{"formula": "near-interface O interstitial at Al2SiO5 on GaN(0001)", "case": "1.3 Å into the amorphous Al2SiO5 from interface 2, the N face, (000-1), of GaN against Al2SiO5, bonded to 2 Al + 1 Si at charge +2, bonded to 3 Al at charge -2", "xc": "HSE06 hybrid DFT", "remark": "one site in one model; the glass itself may hold the carrier; the defect moves or rebonds away from this site; this method missed its lab check; includes rebonding", "optical (vertical) defect level for charge +1 → 0, referenced to the valence band edge of GaN [eV]": 1.24, "reorganisation energy released in charge state 0 after vertical charge transition from +1 [eV]": 1.07, "mass-weighted distortion ΔQ (+1/0) [amu^½ Å]": 4.3}
{"formula": "thermal ALD of MoSi2 on Si-terminated hexagonal MoSi2(10-11) from Mo(C6H6)2, then SiH4", "case": "doses: 10 Pa for 2 s then 100 Pa for 10 s, with 5 s purges", "xc": "a mean-field microkinetic model on rev-vdW-DF2 (worse than guessing on published processes)", "remark": "this model missed its lab check; the model has no sink for the precursor's carbon, so any that stays limits growth; no growth of MoSi2; that may be false, as this functional puts deposition too far uphill; the lack of growth may be false, as a ligand can't leave in the model", "net Mo growth per cycle at 100 °C [atoms/nm²]": 0.00, "net Si growth per cycle at 100 °C [atoms/nm²]": 0.00}
{"formula": "(100) surface of HfF4 with one extra HfF4 unit", "case": "reaction Hf* + 4 F* + 2 HCOOH(g) → HfF2(HCOO)2(g) + 2 HF(g) at the added Hf atom (originally bonded to 6 F), 1.52 nm² cell", "xc": "HSE06-D3(BJ)//r²SCAN+rVV10", "remark": "r2SCAN+rVV10 missed its lab check on which materials etch", "net reaction energy per atom removed [eV]": 2.03}
{"formula": "gallium(III) nitride (GaN)", "case": "V_{Ga}–Zn_{Ga} pair, net spin 3 μB at charge -1 and 2 μB at charge -2", "xc": "DD-r²SCAN", "remark": "the spin is unsure; the pair isn't bound at some charges; such values missed their lab check", "relaxation energy in charge state -1, from the equilibrium geometry of charge state -2 [eV]": 0.52, "mean number of phonons emitted (Huang–Rhys factor) on relaxing in charge state -1 from the charge -2 geometry": 12, "energy of the effective phonon mode at charge -1, 1D configuration coordinate for the -1/-2 transition [meV]": 35, "relaxation energy in charge state -2, from the equilibrium geometry of charge state -1 [eV]": 0.62, "mean number of phonons emitted (Huang–Rhys factor) on relaxing in charge state -2 from the charge -1 geometry": 14, "energy of the effective phonon mode at charge -2, 1D configuration coordinate for the -1/-2 transition [meV]": 37}
{"formula": "amorphous oxide of In and Ga in the atomic ratio 2:1", "case": "In atom (bonded to 6 O at 2.06 to 2.26 Å), defect-free, quenched sample 3", "xc": "r²SCAN with semicore states", "remark": "such values missed their lab check, which had only other elements; a learned potential made the glass", "¹¹⁵In nuclear quadrupole coupling constant (C_Q) [MHz]": -199}
{"formula": "In-Ga-Zn oxide (amorphous, 4:1:1 metal atomic ratio)", "case": "In atom (with a share of the trapped electrons; neighbours O at 2.10, 2.13, 2.18 and 2.47 Å; H at 2.29 Å; nearest metal In at 3.18 Å; 1.85 Å from the defect) at an O vacancy holding one H (charge -1; as H on metal; the missing O was bonded to 4 In; nearest metals In at 1.9 Å, In at 1.9 Å, In at 2.2 Å, In at 2.7 Å and In at 3.9 Å)", "xc": "r2SCAN meta-GGA", "remark": "not checked against measurements; a learned potential made the glass; it may ionize in a larger cell; metals trap two of the electrons, and in HSE06 such forms are almost never as stable as charge +1; without the cell's charged background, about 0.2 eV higher per unit of positive charge; with the core hole its sign may differ", "In 1s binding energy shift in the initial-state approximation, relative to the In mean in the pristine film [eV]": 0.42, "defect-induced initial-state shift in the In 1s binding energy of the same atom [eV]": 0.56}
{"formula": "gaseous C7F8", "case": "name: octafluorotoluene", "xc": "G0W0@ωB97X-D3(BJ)//ωB97X-D3(BJ)", "IE of occupied level 1, numbered from the top with degenerate levels merged [eV]": 10.2, "IE of occupied level 2, numbered from the top with degenerate levels merged [eV]": 10.6, "IE of occupied level 3, numbered from the top with degenerate levels merged [eV]": 13.4, "IE of occupied level 4, numbered from the top with degenerate levels merged [eV]": 14.4, "IE of occupied level 5, numbered from the top with degenerate levels merged [eV]": 15.6, "IE of occupied level 6, numbered from the top with degenerate levels merged [eV]": 16.0}
{"formula": "wurtzite AlN", "sg": "P63mc", "case": "Cl on N's site, net spin 0 μB at charge 0 and 1 μB at charge -1", "xc": "DD-r²SCAN + one-dimensional multiphonon theory with HSE06 coupling", "remark": "such values missed their lab check badly, and real capture can be far faster", "electron capture cross section by direct multiphonon emission at 300 K for the defect in charge state 0 [cm²]": 2.9e-18}
{"formula": "the reaction RuCl2(CO)3* + B* → RuCl(CO)3* + BCl* on Ru(0001) precovered with 23.9 B per nm²", "case": "1.59 nm² cell", "xc": "harmonic transition-state theory on RPBE//rev-vdW-DF2", "remark": "an adsorbed state may be short-lived; the barrier may be too high, as the path starts above the reactants' lowest state; the surface itself rearranges; the layer rearranges into a higher form than its reference, and a lower one may exist; the search may have missed a lower arrangement of the layer; may be too fast, as any rise to the separated fragments isn't counted", "200 °C forward rate constant per site at unit coverages, log10(k/s⁻¹)": -11.3, "300 °C forward rate constant per site at unit coverages, log10(k/s⁻¹)": -7.0, "400 °C forward rate constant per site at unit coverages, log10(k/s⁻¹)": -4.0}
{"formula": "amorphous In-Zn oxide (In:Zn = 1:3)", "case": "Zn atom (bonded to 4 O; to 5 O without the defect; 3.90 Å from the defect) at interstitial H (charge -1; as a hydroxyl; nearest metals In at 2.4 Å, In at 2.5 Å, Zn at 2.6 Å, Zn at 2.8 Å and In at 3.0 Å)", "xc": "LAK on r²SCAN geometries", "remark": "such values missed their lab check; a learned potential made the glass; it may ionize in a larger cell; metals trap two of the electrons, and in HSE06 such forms are almost never as stable as charge +1", "nuclear quadrupole coupling constant C_Q of ⁶⁷Zn [MHz]": 31.5}
{"formula": "amorphous oxide of In and Ga in the atomic ratio 1:5", "case": "O atom (bonded to 3 Ga; to 1 In and 3 Ga without the defect; 3.31 Å from the defect) at an O vacancy (charge +2; the missing O was bonded to 3 Ga; nearest metals Ga at 1.6 Å, Ga at 2.0 Å, Ga at 2.1 Å, In at 2.9 Å and Ga at 3.6 Å)", "xc": "HSE06 on r²SCAN geometries", "remark": "such values missed their lab check; a learned potential made the glass", "C_Q(¹⁷O) [MHz]": 5.37}
{"formula": "Si30B8O72 glass (a borosilicate with cation ratio B:Si = 4:15)", "case": "one HF molecule, at one cell's lowest site, centred 2.59 Å from the nearest atom of the undisturbed glass, closest contact H to O 1.69 Å", "xc": "r²SCAN+rVV10", "remark": "not checked against measurements; the glass is a bond-switching model", "incorporation energy relative to the isolated gas species (negative if bound) [eV]": -0.59, "E_sol(with ZPE) − E_sol(without ZPE) [eV]": 0.08}
{"formula": "amorphous InGaZnO4 with a low mass density of 5.24 g cm⁻³", "case": "H atom (neighbours Zn at 1.65 Å (which has 3 O), In at 2.08 Å (4 O); nearest O at 2.65 and 2.88 Å) at an O vacancy holding one H (charge -1; as H on metal; the missing O was bonded to 2 In and 1 Zn; nearest metals In at 1.5 Å, In at 1.8 Å, Zn at 2.1 Å, Ga at 3.3 Å and Zn at 3.5 Å)", "xc": "HSE06 on r²SCAN geometries", "remark": "such values missed their lab check, which had only other elements; a learned potential made the glass; it may ionize in a larger cell; metals trap two of the electrons, and in HSE06 such forms are almost never as stable as charge +1", "²H C_Q [MHz]": 0.050, "η (EFG)": 0.33}
{"formula": "In-Ga-Zn oxide (amorphous, 1:1:2 metal atomic ratio)", "case": "Zn atom (bonded to 4 O; 3.38 Å from the defect) at an O vacancy holding two H (charge +2; as one H on metal and a hydroxyl; the missing O was bonded to 1 Ga and 2 Zn; nearest metals Ga at 1.9 Å, Zn at 2.0 Å, Zn at 2.5 Å, Ga at 3.3 Å and Zn at 3.4 Å)", "xc": "HSE06 on r²SCAN geometries", "remark": "such values missed their lab check; a learned potential made the glass", "nuclear quadrupole coupling constant C_Q of ⁶⁷Zn [MHz]": 33.2}
{"formula": "hydroxyl-covered (0001) face of alpha-Al2O3 bearing 15.3 bridged OH groups per square nanometre", "case": "Ru atom (in a molecule with no bond to the surface; bonded to 10 C) of intact adsorbed (benzene)(1,3-cyclohexadiene)ruthenium, coverage 0.73 per nm²", "xc": "HSE06 ΔSCF on r²SCAN+rVV10 geometries", "remark": "its lab check passed, but had no case like this; its calibration, in a metal, may not carry over; less sure for a transition metal in a compound", "Ru 3d5/2 binding energy (referenced to the vacuum level of the adsorbate-free surface, calibrated to one measured line) [eV]": 284.33}
{"formula": "bare Pt(111)", "case": "reaction MoF6 → MoF5* + F* (dissociative adsorption), 1.07 nm² cell", "xc": "r²SCAN+rVV10", "remark": "not checked against measurements; a structure isn't fully relaxed; its electronic state is in doubt", "energy of adsorption before reaction, with negative values for bound states [eV]": -0.64}
{"formula": "tetragonal polymorph of Hf0.5Zr0.5O2 (P42/nmc) with 9.38% of its cation sites taken by Al and 9.38% by V", "case": "stress-free, one quasi-random Hf13Zr13Al3V3O64 cell", "xc": "r²SCAN+rVV10", "remark": "the tetragonal cell is distorted, and is tetragonal only on average", "ECN of Al": 4.2, "d_mean(Al), bond length [Å]": 1.823, "ECN of Hf": 6.4, "d_mean(Hf), bond length [Å]": 2.117, "ECN of Zr": 6.3, "d_mean(Zr), bond length [Å]": 2.126}
{"formula": "wet-etch step in which aqueous HF2⁻ and NH4⁺ together break the Ge-Si bond of the SiGe model Ge(SiH3)3-SiH3", "case": "3 further explicit waters, etchant at 1 mol/L, its parts already together, direct path with no adduct", "xc": "LC-ωPBE-D3(BJ)/SMD//B3LYP-D4", "remark": "this method missed its lab check; ωB97M-V's barriers for Ge and SiGe are far above those from measured etch rates", "Gibbs free energy of activation ΔG‡ at 25 °C for the greatest climb from the reactants or any previously reached minimum [kJ mol⁻¹]": 196.4, "log10 k (Eyring, per bond, k in s⁻¹, 25 °C, 1 M preassociated etchant)": -21.6}
{"formula": "densified SiO2 glass", "case": "reaction Si-O + HCl → Si-Cl + H-O of one molecule with one Si-O bond, at one 1.63 Å bond picked as typical, with the attacked Si bonded to 4 O, and the leaving O to 2 Si at an angle of 124° to the bond", "xc": "PBE0-D3(BJ) on r²SCAN+rVV10 geometries", "remark": "the glass is a bond-switching model", "calculated zone-centre energy gap of the cell prior to the molecule's arrival [eV]": 8.19, "calculated Eg(Γ) of the cell in the reactant complex [eV]": 7.35}
{"formula": "bare θ-TaN(0001), ending in Ta", "case": "surface Ta atom (bonded to 3 N, and to Mo of the adsorbate; level with the adsorbate-free surface's top heavy atom) beside reacted MoCl5 (split into Cl2Mo (on Ta) and 3 × Cl (on Ta)), coverage 1.12 per nm²", "xc": "r²SCAN ΔSCF on r²SCAN+rVV10 geometries", "remark": "its lab check passed, but had no case like this; the surface is metastable, as it has a lower form; other products may be lower", "Ta 4f7/2 core-level shift with respect to the substrate line [eV]": -1.27, "initial-state component of the Ta 4f7/2 binding energy shift with respect to the substrate line [eV]": -0.96, "final-state contribution to the Ta 4f7/2 core-level shift relative to the substrate peak [eV]": -0.31}
{"formula": "LaCl3(10-10)", "case": "reaction La(HCOO)2* + Cl* → La vacancy + LaCl(HCOO)2(g) at a top La atom (originally bonded to 8 Cl), 1.96 nm² cell", "xc": "rev-vdW-DF2//r²SCAN+rVV10", "remark": "not checked against measurements", "E_des of the etch product [eV]": 4.51}
{"formula": "reaction HI* → H* + I* on Mo(110) precovered with 1.1 PhMe per nm²", "case": "1.75 nm² cell", "xc": "r²SCAN+rVV10//rev-vdW-DF2", "remark": "the same calculation in rev-vdW-DF2 missed its lab check on clean surfaces' barriers; the clean surface was searched harder than the layer; the clean surface's cell may differ in width; the clean surface's value is doubtful", "transition-state energy relative to that on the clean surface, both referenced to the gas phase [eV]": 0.09}
{"formula": "ordered Mg0.5Zn0.5Se", "sg": "P-4m2", "case": "point defect Ag_{Zn}, an ordered alloy", "xc": "HSE06 hybrid DFT", "remark": "less sure for a partly filled d or f shell; the host's gap may be too narrow", "acceptor ionization energy (-1/0) [eV]": 0.70, "transition level ε(-1/0) measured down from the CBM [eV]": 2.24}
{"formula": "V_O in a-Ga-Zn-O (Ga:Zn = 2:1)", "case": "168-atom sample no. 7", "xc": "HISS + transition-state theory with r²SCAN prefactors", "remark": "a learned potential made the glass; not checked against measurements; corrected for the glass's own relaxation", "common logarithm of the pre-exponential diffusion constant D₀ in cm² s⁻¹, charge state +2, 100 to 400 °C": -1.6}
{"formula": "tantalum disilicide (TaSi2)", "sg": "P6222", "case": "freestanding (10-10) thin film (t = 0.37 nm), 5 atomic layers, both faces Si-terminated and cut 0.66 Å above the next Si layer, 300 K, current along [0001]", "xc": "RPBE on rescaled r²SCAN geometries", "remark": "not checked against measurements", "conductance per unit width in the ballistic limit [G₀/nm]": 2.21, "ballistic electrical conductance divided by cross-section area [×10¹⁵ S/m²]": 0.460, "specific ballistic conductance (G/A) divided by its bulk value": 1.38, "conductivity ratio σ/σ_bulk assuming equal, constant relaxation times": 1.38}
{"formula": "IrCl(CO) adsorbed on Si-terminated IrSi(011) (axes b < a < c) with 2.5 Cl per nm² adsorbed beforehand", "case": "1.57 nm² cell", "xc": "rev-vdW-DF2", "remark": "an adsorbed state may be short-lived", "d_min(Ir–Si), adsorbate Ir to surface Si [Å]": 2.30, "shortest Ir(adsorbate)–Ir(surface) bond length [Å]": 2.70, "length of the Ir–C bond in the adsorbed state [Å]": 1.87, "length of the C–O bond in the adsorbed state [Å]": 1.15, "length of the Ir–Cl bond in the adsorbed state [Å]": 2.37}
{"formula": "splitting of surface-bound HI into hydrogen and iodine adatoms on the (111) face of rhodium already carrying 9.9 CO per square nanometer", "case": "1.01 nm² cell", "xc": "RPBE//rev-vdW-DF2", "remark": "the layer rearranges into a higher form than its reference, and a lower one may exist; the reactant is unbound in this method, so this means little", "activation energy (Ea) relative to the adsorbed reactant state [eV]": 0.44}
{"formula": "InAl3As4", "sg": "P-43m", "case": "P on As's site, an ordered alloy", "xc": "HSE06 hybrid DFT", "only stable charge state q [e]": 0.00}
{"formula": "gas-phase dissociation PdCl2(cod) → PdCl(cod) + Cl", "case": "cod: 1,5-cyclooctadiene", "xc": "B2GP-PLYP-D3(BJ)//ωB97X-D3(BJ)", "remark": "not checked against measurements", "bond dissociation energy at 0 K [eV]": 3.02}
{"formula": "the aqueous cleavage of the Si-Si bond of Si(OH)3-SiH2CH3 (a cluster model of carbon-doped silicon) by water", "case": "3 further explicit waters, in pure water, associative path", "xc": "DLPNO-CCSD(T)/CBS//B3LYP-D4 plus ωB97M-V/SMD solvation", "remark": "this method missed its lab check; the change with temperature is unreliable", "per-bond log10 TST rate (rate in s⁻¹) in water alone at T = 80 °C": -8.7, "per-bond log10 TST rate (rate in s⁻¹) in water alone at T = 160 °C": -6.4}
{"formula": "zinc-blende GaAs", "sg": "F-43m", "case": "Si on Ga's site next to Zn on Ga's site, charge 0", "xc": "r2SCAN meta-GGA", "Ga Bader charge averaged over 4 atoms located 5.3 Å from the center of the defect [e]": 0.67, "net Bader charge of one gallium atom located 6.0 Å from the centre of the defect [e]": 0.67}
{"formula": "ligand dissociation (Al(N(CH3)2)3Cl* → Al(N(CH3)2)2Cl* + N(CH3)2*) on the Al termination of Ni2Al3(10-11)", "xc": "harmonic transition-state theory on r²SCAN+rVV10//rev-vdW-DF2", "remark": "the same calculation in rev-vdW-DF2 missed its lab check on barriers", "base-10 logarithm of the forward reaction rate constant in s⁻¹ at 200 °C": 7.5, "base-10 logarithm of the forward reaction rate constant in s⁻¹ at 300 °C": 8.5, "base-10 logarithm of the forward reaction rate constant in s⁻¹ at 400 °C": 9.3, "lg(k_rev/s⁻¹) at 300 °C, site-normalised, unit coverages": -0.9}